Relaxed structures from a DFT study of a Ge vacancy near the interface of Al2O3 on Ge(001)

They can include metastable forms and reference structures, such as a clean host or a free molecule. Learned potentials proposed many of the starting structures, and made any amorphous part.

A periodic cell (Al52Ge95H4O90), relaxed in HSE06:
241
Lattice="11.3521 0 0 0 11.3521 0 0.9681 0.4424 29.8057" pbc="T T T"
O 8.546 8.71 0.089
Ge 2.071 1.942 0.53
Ge 4.395 4.206 0.492
Ge 5.029 10.531 0.477
Ge 7.477 1.401 0.693
Ge 10.622 4.854 0.769
Ge 1.095 6.528 0.821
Ge 7.481 7.423 0.84
Ge 9.894 9.686 0.868
Ge 3.358 0.293 1.912
Ge 5.986 2.913 1.935
Ge 0.335 3.015 1.954
Ge 3.1 5.724 1.97
Ge 5.871 8.773 2.023
Ge 8.869 5.834 2.123
Ge 0.264 8.46 2.079
Ge 8.802 0.05 2.188
Ge 1.782 10.089 3.251
Ge 10.322 1.522 3.405
Ge 7.371 4.378 3.392
Ge 4.505 7.221 3.36
Ge 4.655 1.563 3.518
Ge 1.799 4.288 3.488
Ge 10.223 7.213 3.635
Ge 7.382 9.985 3.562
Ge 0.392 0.105 4.809
Ge 8.844 2.942 4.802
Ge 5.973 5.821 4.81
Ge 3.125 8.648 4.793
Ge 6.014 0.101 4.927
Ge 3.198 2.92 4.931
Ge 0.354 5.727 4.886
Ge 8.815 8.628 4.996
Ge 1.78 1.482 6.314
Ge 7.451 1.534 6.287
Ge 10.275 4.324 6.274
Ge 4.606 4.388 6.285
Ge 1.749 7.199 6.269
Ge 7.397 7.171 6.325
Ge 4.573 10.008 6.274
Ge 10.284 10.082 6.293
Ge 8.845 0.127 7.729
Ge 0.345 2.925 7.708
Ge 6.026 2.954 7.699
Ge 8.856 5.739 7.691
Ge 3.186 5.782 7.709
Ge 0.33 8.616 7.679
Ge 5.996 8.61 7.724
Ge 3.206 11.422 7.718
Ge 4.634 1.505 9.137
Ge 10.253 1.552 9.128
Ge 7.452 4.344 9.128
Ge 4.61 7.174 9.137
Ge 10.274 7.17 9.098
Ge 1.769 10.005 9.087
Ge 1.806 4.315 9.153
Ge 7.404 10.048 9.164
Ge 0.372 11.486 10.435
Ge 6.045 5.75 10.547
Ge 0.376 5.764 10.524
Ge 3.187 8.598 10.505
Ge 8.851 8.586 10.518
Ge 3.207 2.845 10.62
Ge 8.829 2.938 10.588
Ge 5.981 11.455 10.653
Ge 10.384 10.01 11.795
Ge 10.297 4.361 11.941
Ge 1.795 7.194 11.946
Ge 1.808 1.318 12.03
Ge 4.698 4.289 11.991
Ge 7.421 7.193 11.976
Ge 4.383 10.1 12.02
Ge 7.467 1.526 12.09
Ge 11.721 2.853 13.312
Ge 3.291 5.773 13.316
Ge 5.866 8.643 13.282
Ge 0.668 8.941 13.287
Ge 9.066 11.384 13.29
Ge 9.032 5.913 13.366
Ge 6.168 3.061 13.58
Ge 2.567 10.867 13.722
Ge 7.451 10.033 14.509
Ge 1.827 4.306 14.624
Ge 10.448 7.503 14.639
Ge 4.503 7.283 14.833
Ge 10.511 1.351 14.865
Ge 7.794 4.381 14.868
Ge 5.362 2.159 15.816
Ge 11.773 5.883 15.845
Ge 6.382 6.082 16.018
Ge 8.662 8.58 16.016
Ge 6.954 0.423 16.079
Ge 8.645 2.3 16.163
Ge 3.037 2.801 16.181
Ge 2.495 8.582 16.183
Ge 0.938 11.545 16.595
O 7.578 7.263 16.68
H 10.901 5.138 16.879
O 1.415 6.992 16.932
O 1.8 1.847 17.188
O 5.986 3.247 17.168
O 9.097 9.533 17.387
O 3.432 9.185 17.501
H 7.052 11.297 17.502
O 3.373 3.712 17.689
O 5.793 5.923 17.728
O 8.72 2.452 17.981
O 6.356 9.163 18.117
O 11.79 10.896 18.1
Al 5.062 4.345 18.367
Al 1.78 3.164 18.628
Al 0.916 6.755 18.648
Al 6.546 7.425 18.563
Al 4.685 9.202 18.662
Al 7.011 2.464 18.799
O 5.811 1.242 18.902
O 1.545 5.082 18.935
O 11.363 3.052 19
Al 8.388 9.396 18.996
O 1.255 8.28 19.314
O 10.665 6.22 19.358
O 8.079 7.644 19.421
Al 11.706 9.742 19.451
Al 9.826 2.244 19.557
O 6.455 3.944 19.576
O 4.993 7.728 19.586
O 4.262 4.837 19.846
O 10.049 9.166 19.857
O 4.409 10.461 19.886
Al 11.177 4.601 20.047
O 7.66 10.674 19.983
Al 5.982 11.362 20.05
O 8.043 1.966 20.243
O 2.438 3.024 20.272
Al 2.622 4.928 20.419
Al 9.737 7.443 20.354
O 10.183 0.724 20.556
O 9.731 3.762 20.686
O 1.324 10.71 20.73
Al 5.563 4.42 21.079
Al 3.078 10.501 21.083
O 2.904 6.571 21.154
Al 4.471 7.488 21.26
Al 8.325 0.357 21.355
O 0.983 4.982 21.365
Al 11.54 0.452 21.646
Al 8.354 3.137 21.564
O 5.614 6.115 21.655
O 11.112 7.41 21.749
O 6.284 0.436 21.768
O 8.741 6.94 21.822
Al 2.681 2.366 21.893
O 3.447 0.669 21.995
O 4.538 3.296 22.04
Al 1.335 6.645 21.964
O 3.507 9.009 21.982
O 6.239 8.467 22.137
O 0.931 1.878 22.337
O 7.199 4.226 22.279
Al 7.038 6.922 22.266
O 8.731 1.699 22.535
O 8.393 10.358 22.7
Al 4.984 0.671 22.937
Al 9.989 7.098 23.073
O 11.226 10.885 23.149
Al 6.775 9.717 23.218
O 2.557 3.234 23.501
O 1.657 6.747 23.623
Al 3.875 9.111 23.727
O 5.173 10.423 23.719
Al 4.28 3.451 23.793
O 7.365 6.417 23.946
Al 9.721 10.253 23.949
Al 0.869 2.686 24.049
Al 7.071 4.572 24.072
O 10.344 5.789 24.248
O 9.928 8.462 24.183
O 4.843 1.821 24.266
Al 8.84 1.837 24.253
O 10.267 2.889 24.4
O 4.434 7.643 24.393
O 7.355 2.771 24.537
O 5.268 4.779 24.502
Al 1.032 10.906 24.542
O 2.605 10.042 24.617
Al 12.089 5.925 24.741
O 7.097 9.055 24.902
O 1.288 1.225 25.047
O 9.012 11.571 24.969
O 0.839 4.233 25.174
Al 9.908 4.383 25.383
Al 4.865 6.351 25.429
Al 7.628 7.393 25.405
O 11.22 10.046 25.571
O 8.129 4.706 25.654
Al 10.688 8.254 25.941
Al 5.168 1.444 26.011
O 11.981 6.975 26.158
O 6.57 11.698 26.161
Al 7.288 3.228 26.302
Al 6.416 9.95 26.333
O 3.705 0.58 26.432
O 9.027 7.612 26.431
Al 3.221 10.143 26.361
O 6.311 6.839 26.483
Al 2.104 1.437 26.744
O 2.734 3.097 26.665
O 3.731 5.872 26.704
Al 8.388 11.668 26.708
O 5.651 2.946 26.781
O 8.498 2.133 26.877
Al 0.885 3.829 26.953
O 10.423 4.036 27.036
O 2.73 8.506 26.964
O 4.851 9.6 26.954
O 1.682 10.972 27.217
Al 2.114 6.834 27.272
O 7.915 9.957 27.343
Al 11.254 10.566 27.423
O 11.917 2.158 27.48
O 9.974 11.736 27.549
Al 3.418 4.354 27.621
O 10.686 8.91 27.644
Al 10.119 2.261 27.752
O 1.74 5.086 27.863
Al 8.97 8.65 27.962
Al 6.378 6.802 28.294
Al 3.855 8.605 28.431
O 6.24 5.175 28.899
O 7.982 7.452 28.918
H 5.556 10.456 28.941
O 2.583 1.355 29.006
O 2.535 7.311 28.975
Al 2.12 11.037 28.987
O 5.226 7.78 29.051
H 11.003 5.001 29.208
O 11.758 10.772 29.29
O 9.573 2.568 29.41
O 3.945 3.763 29.37
O 3.277 9.916 29.445
O 7.307 0.715 29.718

A periodic cell (Al52Ge95H4O90, charge +2), relaxed in HSE06:
241
Lattice="11.3521 0 0 0 11.3521 0 0.9681 0.4424 29.8057" pbc="T T T"
O 8.543 8.707 0.106
Ge 2.062 1.95 0.539
Ge 4.381 4.212 0.495
Ge 5.002 10.534 0.478
Ge 7.466 1.404 0.691
Ge 10.6 4.851 0.765
Ge 1.074 6.528 0.819
Ge 7.465 7.427 0.835
Ge 9.883 9.691 0.867
Ge 3.34 0.3 1.933
Ge 5.971 2.914 1.952
Ge 0.319 3.02 1.961
Ge 3.083 5.73 1.979
Ge 5.848 8.772 2.026
Ge 8.85 5.832 2.129
Ge 0.251 8.462 2.095
Ge 8.785 0.048 2.201
Ge 1.758 10.093 3.263
Ge 10.302 1.525 3.409
Ge 7.348 4.386 3.404
Ge 4.484 7.224 3.37
Ge 4.641 1.57 3.537
Ge 1.78 4.293 3.493
Ge 10.193 7.221 3.642
Ge 7.355 9.987 3.566
Ge 0.359 0.1 4.831
Ge 8.823 2.938 4.815
Ge 5.949 5.822 4.835
Ge 3.101 8.652 4.809
Ge 0.333 5.721 4.899
Ge 5.995 0.1 4.952
Ge 3.177 2.932 4.954
Ge 8.781 8.624 5.017
Ge 1.753 1.483 6.32
Ge 7.433 1.539 6.308
Ge 10.236 4.333 6.281
Ge 4.58 4.4 6.318
Ge 1.713 7.208 6.271
Ge 4.544 10.012 6.291
Ge 10.237 10.082 6.319
Ge 7.358 7.179 6.356
Ge 0.311 2.917 7.724
Ge 6.007 2.946 7.728
Ge 8.825 5.736 7.717
Ge 3.158 5.814 7.742
Ge 0.287 8.6 7.699
Ge 3.171 11.422 7.741
Ge 8.803 0.116 7.783
Ge 5.95 8.619 7.765
Ge 1.74 4.354 9.129
Ge 10.228 7.17 9.131
Ge 1.725 10.001 9.093
Ge 4.595 1.503 9.162
Ge 10.22 1.56 9.157
Ge 7.423 4.343 9.152
Ge 4.57 7.21 9.207
Ge 7.324 10.051 9.236
Ge 0.362 11.46 10.48
Ge 3.184 2.897 10.591
Ge 8.782 2.909 10.621
Ge 11.676 5.748 10.565
Ge 6.019 5.753 10.573
Ge 3.099 8.631 10.587
Ge 8.798 8.583 10.56
Ge 5.877 11.46 10.771
Ge 10.319 10.021 11.829
Ge 1.789 1.411 11.955
Ge 4.674 4.283 11.995
Ge 10.277 4.3 11.957
Ge 1.734 7.176 11.987
Ge 7.381 7.183 12.014
Ge 7.425 1.515 12.149
Ge 4.197 10.112 12.227
Ge 3.252 5.733 13.303
Ge 11.779 8.78 13.326
Ge 9.011 11.371 13.343
Ge 11.697 2.799 13.398
Ge 8.978 5.829 13.399
Ge 5.81 8.615 13.382
Ge 6.105 3.034 13.605
Ge 2.121 10.153 14.549
Ge 1.824 4.28 14.636
Ge 7.405 10.017 14.562
Ge 10.332 7.384 14.719
Ge 10.47 1.317 14.944
Ge 7.77 4.306 14.887
Ge 4.597 7.057 14.862
Ge 5.345 2.136 15.845
Ge 11.809 5.87 15.864
Ge 6.938 0.406 16.14
Ge 6.454 5.969 16.094
Ge 2.837 8.287 16.125
Ge 8.614 8.56 16.059
Ge 8.612 2.293 16.18
Ge 3.042 2.799 16.185
Ge 0.884 0.294 16.484
O 7.594 7.215 16.721
O 1.523 7.039 16.854
H 11.043 5.185 17.01
O 1.775 1.838 17.127
O 5.962 3.286 17.129
O 9.095 9.553 17.377
O 3.44 9.175 17.46
H 7.106 11.275 17.55
O 3.36 3.684 17.699
O 5.794 5.918 17.768
O 11.852 10.797 17.913
O 8.717 2.476 17.985
O 6.324 9.15 18.045
Al 5.058 4.336 18.389
Al 1.777 3.204 18.641
Al 0.963 6.78 18.623
Al 6.554 7.451 18.582
Al 4.681 9.201 18.648
Al 7.036 2.474 18.831
O 5.83 1.257 18.857
O 1.586 5.121 18.91
O 11.362 3.1 18.971
Al 8.454 9.426 19.016
O 10.696 6.258 19.33
O 1.308 8.299 19.275
O 8.101 7.691 19.421
Al 11.76 9.764 19.375
Al 9.84 2.268 19.565
O 6.45 3.943 19.574
O 5.007 7.75 19.597
O 10.106 9.192 19.824
O 4.405 10.481 19.847
O 4.262 4.837 19.853
Al 11.173 4.639 20.044
O 7.659 10.689 19.962
Al 5.975 11.379 20.021
O 8.057 1.983 20.255
O 2.425 3.047 20.275
Al 2.629 4.955 20.431
Al 9.774 7.471 20.355
O 10.207 0.744 20.513
O 9.741 3.784 20.683
O 1.338 10.744 20.661
Al 5.569 4.422 21.091
Al 3.084 10.52 21.062
O 2.924 6.592 21.167
O 0.986 5.019 21.345
Al 4.498 7.51 21.28
Al 8.283 0.37 21.368
Al 11.544 0.455 21.622
Al 8.378 3.148 21.584
O 5.631 6.117 21.642
O 6.283 0.479 21.729
O 11.123 7.435 21.739
O 8.758 6.952 21.808
Al 2.677 2.374 21.892
O 3.453 0.681 21.978
O 4.538 3.299 22.041
Al 1.349 6.675 21.966
O 3.511 9.036 21.97
O 6.234 8.457 22.137
O 0.93 1.878 22.329
O 7.207 4.231 22.278
Al 7.055 6.917 22.26
O 8.75 1.696 22.535
O 8.372 10.36 22.694
Al 4.992 0.688 22.921
Al 9.999 7.106 23.07
O 11.23 10.877 23.124
Al 6.771 9.694 23.236
O 2.55 3.244 23.496
O 1.649 6.765 23.627
Al 3.872 9.129 23.719
O 5.182 10.436 23.696
Al 4.275 3.457 23.794
O 7.373 6.419 23.941
Al 9.719 10.258 23.933
Al 0.863 2.691 24.046
Al 7.07 4.576 24.073
O 10.346 5.796 24.243
O 9.925 8.47 24.178
O 4.84 1.826 24.262
Al 8.844 1.84 24.257
O 10.266 2.898 24.397
O 4.433 7.659 24.386
O 7.356 2.774 24.531
O 5.265 4.788 24.497
Al 1.031 10.906 24.526
O 2.607 10.049 24.617
Al 12.089 5.929 24.743
O 7.088 9.048 24.914
O 1.281 1.225 25.037
O 9.015 11.57 24.963
O 0.836 4.238 25.178
Al 9.908 4.39 25.385
Al 4.855 6.361 25.422
Al 7.626 7.384 25.408
O 11.226 10.049 25.566
O 8.126 4.711 25.655
Al 10.689 8.259 25.936
Al 5.164 1.446 26.007
O 11.979 6.978 26.162
O 6.566 11.697 26.158
Al 7.284 3.23 26.298
Al 6.409 9.951 26.342
O 3.7 0.583 26.431
O 9.027 7.61 26.428
Al 3.217 10.145 26.362
O 6.302 6.841 26.486
Al 2.096 1.437 26.725
O 2.73 3.096 26.664
O 3.724 5.878 26.702
Al 8.385 11.667 26.7
O 5.647 2.949 26.779
O 8.495 2.133 26.871
Al 0.883 3.83 26.956
O 10.42 4.037 27.041
O 2.727 8.511 26.977
O 4.846 9.608 26.977
O 1.68 10.977 27.226
Al 2.11 6.837 27.273
O 7.909 9.96 27.35
Al 11.25 10.571 27.413
O 11.915 2.157 27.48
Al 3.415 4.355 27.612
O 10.678 8.917 27.643
O 9.968 11.737 27.55
Al 10.116 2.261 27.746
O 1.74 5.085 27.873
Al 8.964 8.648 27.948
Al 6.364 6.807 28.294
Al 3.851 8.615 28.441
O 6.237 5.181 28.916
O 7.974 7.459 28.92
H 5.534 10.469 28.937
O 2.576 1.356 29.032
O 2.523 7.316 28.985
Al 2.114 11.038 28.992
O 5.216 7.778 29.069
H 10.975 4.989 29.209
O 11.751 10.773 29.3
O 9.564 2.566 29.413
O 3.94 3.764 29.384
O 3.267 9.916 29.472
O 7.286 0.716 29.746

A periodic cell (Al104Ge191H8O180, charge +1, net moment 1 μB), relaxed in HSE06:
483
Lattice="11.3521 11.3521 0 -11.3521 11.3521 0 0.9681 0.4424 29.8057" pbc="T T T"
O -2.805 8.723 0.086
O 8.542 8.73 0.078
Ge -6.325 10.543 0.449
Ge 5.018 10.548 0.444
Ge -9.279 13.303 0.519
Ge 2.069 13.305 0.527
Ge -6.957 15.582 0.47
Ge 4.391 15.571 0.488
Ge -0.738 4.871 0.75
Ge -3.878 12.77 0.672
Ge 7.474 12.768 0.681
Ge 1.09 6.55 0.808
Ge -3.871 7.437 0.834
Ge -0.741 16.212 0.752
Ge 1.086 17.893 0.81
Ge -3.874 18.791 0.813
Ge -1.461 9.702 0.862
Ge -1.463 21.048 0.857
Ge 0.33 3.036 1.938
Ge -7.998 11.643 1.898
Ge 3.353 11.647 1.912
Ge -5.367 14.288 1.913
Ge 5.985 14.281 1.935
Ge 0.33 14.382 1.947
Ge 3.094 5.748 1.952
Ge -5.489 8.792 2.005
Ge 5.855 8.791 1.99
Ge 3.092 17.097 1.96
Ge -2.485 5.843 2.115
Ge 0.266 8.48 2.075
Ge -2.493 17.195 2.101
Ge 0.262 19.826 2.071
Ge -2.556 11.422 2.174
Ge 8.8 11.418 2.174
Ge -9.575 10.11 3.228
Ge 1.773 10.11 3.247
Ge -6.858 7.248 3.342
Ge 4.49 7.249 3.337
Ge -1.037 1.543 3.385
Ge -3.992 4.399 3.384
Ge -1.039 12.89 3.391
Ge -3.997 15.749 3.368
Ge 1.79 4.314 3.471
Ge -3.984 10.013 3.547
Ge 7.362 10.007 3.536
Ge -6.702 12.941 3.489
Ge 4.649 12.936 3.514
Ge 1.789 15.661 3.476
Ge -1.141 7.235 3.628
Ge -1.148 18.577 3.617
Ge -2.513 2.965 4.79
Ge -5.389 5.851 4.8
Ge -8.241 8.676 4.775
Ge 3.111 8.669 4.787
Ge -10.96 11.478 4.787
Ge 0.379 11.475 4.807
Ge -2.52 14.319 4.778
Ge -5.392 17.199 4.785
Ge 0.346 5.749 4.881
Ge -5.346 11.489 4.913
Ge 6.013 11.476 4.927
Ge -8.16 14.299 4.908
Ge 3.186 14.302 4.928
Ge 0.336 17.092 4.873
Ge -2.555 8.655 4.985
Ge -2.564 19.997 4.97
Ge -6.803 10.055 6.246
Ge 1.729 18.578 6.233
Ge -1.074 21.444 6.244
Ge -1.092 4.35 6.266
Ge -3.977 7.207 6.32
Ge 1.733 7.223 6.267
Ge 4.561 10.03 6.259
Ge -1.083 10.097 6.292
Ge -9.575 12.864 6.288
Ge -3.895 12.91 6.271
Ge 1.76 12.865 6.304
Ge 7.464 12.908 6.285
Ge -1.108 15.699 6.259
Ge -6.757 15.77 6.261
Ge 4.594 15.781 6.28
Ge -3.977 18.54 6.309
Ge 0.294 19.972 7.645
Ge 0.341 2.945 7.693
Ge -2.51 5.773 7.682
Ge 3.177 5.808 7.699
Ge 0.306 8.63 7.695
Ge 5.971 8.622 7.712
Ge -5.388 8.667 7.705
Ge 3.186 11.443 7.7
Ge -8.171 11.451 7.711
Ge -2.503 11.509 7.734
Ge 8.886 11.488 7.707
Ge -5.321 14.344 7.664
Ge 0.307 14.3 7.695
Ge 6.022 14.338 7.681
Ge -2.516 17.119 7.687
Ge 3.166 17.199 7.693
Ge 1.718 21.364 9.043
Ge -1.054 1.552 9.134
Ge -3.908 4.38 9.115
Ge 1.775 4.356 9.134
Ge -1.111 7.19 9.127
Ge 4.585 7.191 9.147
Ge -6.791 7.275 9.136
Ge 1.758 10.027 9.085
Ge 7.432 10.048 9.096
Ge -3.972 10.084 9.149
Ge -6.712 12.901 9.084
Ge 4.616 12.885 9.095
Ge -3.904 15.709 9.122
Ge 1.749 15.743 9.09
Ge -1.107 18.557 9.101
Ge -1.091 12.912 9.159
Ge -5.335 5.836 10.483
Ge -2.55 8.624 10.536
Ge 3.137 8.608 10.521
Ge -10.954 11.456 10.492
Ge 0.385 11.477 10.485
Ge 6.046 11.485 10.54
Ge 3.168 14.291 10.499
Ge 8.841 14.292 10.535
Ge -5.317 17.113 10.537
Ge 0.349 17.167 10.531
Ge -2.522 19.975 10.537
Ge 3.122 20.055 10.541
Ge 0.346 5.779 10.558
Ge -5.379 11.519 10.629
Ge -8.147 14.232 10.557
Ge -2.532 14.305 10.595
Ge -1.035 10.055 11.836
Ge 4.605 15.751 11.842
Ge -1.024 4.269 11.942
Ge 4.562 10.043 11.878
Ge -1.05 15.72 11.941
Ge -1.057 21.433 11.867
Ge 1.754 7.218 11.999
Ge -4.044 7.277 11.986
Ge -7.166 10.4 11.988
Ge -9.34 12.57 11.992
Ge 1.78 12.854 11.962
Ge 7.468 12.885 12.005
Ge -6.674 15.635 11.95
Ge -3.943 18.541 11.976
Ge 1.726 18.632 11.97
Ge -3.905 12.905 12.104
Ge 3.24 5.709 13.279
Ge -2.479 5.768 13.307
Ge 5.905 8.626 13.322
Ge -5.655 8.829 13.29
Ge -2.32 11.438 13.346
Ge 5.982 14.373 13.312
Ge 3.23 17.164 13.265
Ge 0.35 2.674 13.381
Ge 0.315 8.725 13.361
Ge 3.201 11.411 13.389
Ge 8.982 11.472 13.386
Ge 0.357 14.271 13.375
Ge -2.399 17.189 13.355
Ge 0.384 20.189 13.38
Ge -5.28 14.377 13.586
Ge -3.941 10.054 14.526
Ge 1.806 4.23 14.588
Ge 7.396 10.067 14.598
Ge -1.118 7.266 14.691
Ge -9.445 10.316 14.73
Ge 4.684 12.836 14.73
Ge 1.866 15.701 14.66
Ge -1.074 18.74 14.701
Ge 4.569 7.107 14.775
Ge 7.494 15.682 14.766
Ge 4.462 18.63 14.789
Ge 1.759 10.058 14.901
Ge -0.87 12.785 14.94
Ge -3.636 15.69 14.86
Ge 10.19 12.939 15.067
Ge 0.45 5.819 15.833
Ge 0.429 17.245 15.843
Ge -6.032 13.466 15.852
Ge -5.084 6.074 15.979
Ge -2.778 8.526 16.014
Ge 6.462 11.794 15.982
Ge -4.963 17.358 16.046
Ge 8.596 8.588 16.068
Ge -4.375 11.784 16.115
Ge -2.751 13.709 16.147
Ge 3.133 14.138 16.11
Ge 3.006 2.786 16.194
Ge 2.85 8.255 16.168
Ge 2.689 19.765 16.166
Ge 7.814 13.853 16.443
Ge 0.614 0.395 16.592
Ge 0.75 11.695 16.556
O -3.861 7.212 16.67
O 7.497 7.271 16.718
O 1.526 6.999 16.829
O 1.479 18.398 16.866
H -0.278 5.141 17.01
H -0.33 16.516 16.969
O 1.81 13.22 17.085
O -5.397 14.606 17.146
O 1.708 1.892 17.169
O -2.26 9.459 17.361
O 9.084 9.54 17.413
H 5.958 11.48 17.378
O 6.329 14.487 17.384
O -7.845 9.128 17.497
O 3.571 9.105 17.472
H -4.217 11.322 17.538
O 3.355 3.69 17.698
O 5.759 5.901 17.733
O 3.568 14.899 17.654
O 5.768 17.207 17.705
O -2.635 13.845 17.967
O -4.935 9.135 18.128
O 0.318 11.006 18.064
O 8.66 13.689 18.067
O 0.4 22.272 18.074
O 6.449 9.18 18.229
Al 5.215 15.598 18.403
Al -6.308 15.675 18.381
Al -4.787 7.363 18.542
Al 1.754 3.196 18.63
Al 0.92 6.777 18.592
Al 6.579 7.387 18.571
Al 1.834 14.488 18.578
Al 0.98 18.102 18.613
Al -6.61 9.179 18.672
Al 4.753 9.186 18.706
Al -4.326 13.828 18.803
O 1.652 16.42 18.823
O 1.57 5.124 18.905
O -5.538 12.613 18.884
O -0.01 3.094 19.002
Al -3.015 9.371 18.969
Al 8.35 9.383 19.018
Al 7.011 13.755 19.015
O 0.048 14.399 18.96
O 1.213 8.347 19.154
O 5.77 12.594 19.211
O -0.674 6.238 19.336
O -0.621 17.557 19.325
O 1.265 19.648 19.251
O -3.261 7.601 19.402
Al 0.301 9.797 19.379
O -3.23 18.948 19.41
Al 0.353 21.103 19.414
Al -1.505 13.589 19.53
O -6.314 7.697 19.58
O 5.028 7.693 19.591
Al 9.823 13.603 19.569
O -4.895 15.302 19.568
O 6.552 15.299 19.724
O -1.331 9.179 19.829
O 4.327 16.134 19.826
O 4.268 4.838 19.861
O 4.415 10.405 19.932
O -6.911 10.45 19.872
O -1.291 20.513 19.853
O -3.698 10.676 19.965
Al -5.363 11.388 20.043
Al -0.153 15.929 20.009
Al -0.198 4.626 20.059
O 7.7 10.665 20.067
Al 6.004 11.27 20.228
O -3.292 13.317 20.226
O 2.47 14.35 20.229
O 2.426 3.049 20.267
Al -1.614 7.457 20.339
Al 2.677 16.264 20.348
Al -1.575 18.784 20.335
Al 2.622 4.957 20.406
O 8.083 13.259 20.371
O -1.161 12.071 20.531
O 10.244 12.072 20.564
O -1.625 3.763 20.708
O 1.312 10.709 20.687
O -1.596 15.105 20.655
O 1.352 22.056 20.7
O 2.903 6.606 21.13
Al -8.25 10.496 21.065
Al 3.053 10.484 21.094
Al -5.766 15.786 21.088
Al 5.576 15.765 21.137
O 2.929 17.917 21.087
O 0.984 5.008 21.348
Al 4.493 7.504 21.279
Al -3.018 11.703 21.34
O 1.037 16.309 21.282
Al 4.497 18.834 21.257
Al 8.527 11.673 21.369
Al -2.973 14.484 21.549
Al 0.191 11.804 21.63
Al 8.386 14.479 21.644
O 5.637 6.13 21.669
O -0.234 7.43 21.723
Al 11.606 11.796 21.654
O 5.609 17.457 21.692
O -0.207 18.717 21.724
O -2.601 6.94 21.819
O -5.054 11.815 21.752
O -2.595 18.328 21.814
Al 2.706 2.384 21.883
Al 2.685 13.726 21.876
Al 1.372 17.955 21.928
Al 1.34 6.667 21.954
O -7.829 9.001 21.967
O 3.484 9.005 22.008
O 6.234 11.513 21.998
O -7.887 12.024 21.97
O 3.418 12.002 22.023
O -6.793 14.643 22.035
O -5.1 8.452 22.13
O 6.217 8.514 22.111
O 4.529 14.645 22.062
O 0.961 1.886 22.338
Al -4.301 6.905 22.278
Al 7.051 6.985 22.264
O 0.928 13.238 22.311
O -4.131 15.573 22.257
O 7.225 15.575 22.341
O -2.596 13.045 22.516
O 8.792 13.025 22.593
O 8.48 10.341 22.681
O -2.957 10.354 22.686
Al -6.353 12.03 22.923
Al -1.346 7.102 23.062
Al 6.738 9.866 23.115
O -0.126 10.886 23.136
O 11.267 10.882 23.15
Al 4.876 11.943 23.066
Al -1.339 18.451 23.055
Al -4.566 9.705 23.212
O 2.577 3.251 23.494
O 2.544 14.586 23.492
O 1.638 6.776 23.614
O 1.708 18.032 23.585
Al -7.463 9.115 23.716
O -6.164 10.424 23.694
Al 3.828 9.063 23.763
Al -7.05 14.8 23.789
Al 4.262 14.805 23.811
Al -1.63 10.253 23.941
O 5.088 10.372 23.874
O -3.976 17.788 23.928
O -3.984 6.416 23.962
Al 9.753 10.246 23.96
Al 0.863 14.035 24.035
Al -4.259 15.938 24.048
Al 0.892 2.696 24.053
Al 7.073 15.921 24.11
O -1.002 5.792 24.244
O -1.417 8.462 24.175
Al -2.507 13.19 24.235
O -0.986 17.136 24.222
O -1.363 19.808 24.17
O -6.507 13.166 24.262
O 4.812 13.179 24.309
Al 8.856 13.184 24.309
O -1.071 2.898 24.427
O 4.408 7.583 24.366
O -1.078 14.24 24.383
O 4.444 19.004 24.394
Al 1.015 10.905 24.54
O -3.993 14.122 24.51
O -6.058 16.123 24.495
O 5.263 16.128 24.52
Al 1.055 22.264 24.548
O -8.727 10.044 24.613
O 2.562 10.02 24.632
O 7.357 14.115 24.566
Al 0.743 5.932 24.738
Al 0.757 17.269 24.72
O 7.114 9.106 24.83
O -4.247 9.058 24.899
O 1.31 1.233 25.046
O -2.341 11.574 24.956
O 9.027 11.554 24.989
O 1.287 12.577 25.035
O 0.864 4.244 25.173
O 0.838 15.581 25.17
Al -1.441 4.394 25.394
Al 4.882 6.332 25.424
Al -3.717 7.399 25.409
Al 7.623 7.454 25.359
Al -1.43 15.739 25.365
Al 4.871 17.711 25.43
O -0.156 10.056 25.567
O -3.208 16.055 25.625
O -0.118 21.406 25.571
O -3.22 4.708 25.68
Al -0.658 8.258 25.937
Al -0.648 19.603 25.925
Al -6.178 12.797 26.007
Al 5.163 12.813 26.051
O 0.652 18.33 26.131
O 0.638 6.981 26.157
O -4.778 11.699 26.155
O 6.57 11.723 26.168
Al -4.928 9.952 26.33
Al 6.401 9.968 26.262
Al -4.059 14.584 26.272
Al 7.294 14.577 26.326
O -2.316 7.616 26.43
Al -8.117 10.144 26.358
Al 3.221 10.15 26.356
O -7.637 11.933 26.438
O 3.7 11.936 26.449
O -2.325 18.981 26.393
O -5.037 6.851 26.487
O 6.322 6.871 26.455
O 2.742 3.098 26.668
O 3.75 5.872 26.706
Al -2.96 11.674 26.695
Al 8.389 11.656 26.718
Al -9.238 12.791 26.746
Al 2.098 12.794 26.731
O 2.742 14.451 26.654
O 3.737 17.231 26.705
O -5.691 14.301 26.768
O 5.657 14.31 26.82
O 4.856 9.608 26.943
O -2.85 13.492 26.855
O 8.519 13.48 26.865
Al 0.886 15.188 26.946
Al 0.897 3.834 26.951
O -0.914 4.048 27.042
O 2.741 8.509 26.958
O -6.49 9.601 26.957
O -0.927 15.397 27.025
O 2.74 19.862 26.962
O -9.663 10.973 27.213
O 1.674 10.978 27.212
Al 2.127 6.839 27.267
O -3.429 9.962 27.338
O 7.897 9.951 27.314
Al 2.124 18.189 27.262
Al -0.103 10.573 27.419
Al -0.094 21.915 27.42
O 0.57 2.16 27.474
O -1.381 11.745 27.546
O 0.565 13.517 27.469
Al 3.43 4.357 27.616
O -0.658 8.913 27.644
O 9.973 11.728 27.569
Al 3.425 15.707 27.613
O -0.665 20.255 27.633
Al -1.233 13.624 27.735
Al 10.131 13.613 27.749
O 1.753 5.092 27.863
Al 8.963 8.654 27.922
O 1.746 16.441 27.857
Al -2.375 8.656 27.956
Al -4.972 6.812 28.295
Al 6.38 6.824 28.266
Al 3.87 8.621 28.418
Al 3.861 19.962 28.431
O -3.366 7.463 28.916
H -5.796 10.477 28.909
H 5.543 10.502 28.898
O -5.126 16.546 28.869
O 6.244 16.537 28.902
O -3.362 18.812 28.895
O 2.545 7.324 28.969
O 5.239 7.798 29.047
Al -9.226 11.038 28.981
Al 2.119 11.045 28.978
O -8.77 12.713 29.001
O 2.574 12.718 29.01
O 2.535 18.671 28.968
O -6.123 7.786 29.06
H -0.364 5.018 29.191
H -0.356 16.352 29.191
O 0.405 10.783 29.287
O 0.415 22.12 29.285
O 3.953 3.765 29.363
O -8.065 9.922 29.447
O 3.283 9.929 29.435
O -1.782 13.938 29.393
O 9.569 13.938 29.401
O 3.947 15.122 29.367
O -4.052 12.086 29.702
O 7.295 12.093 29.704
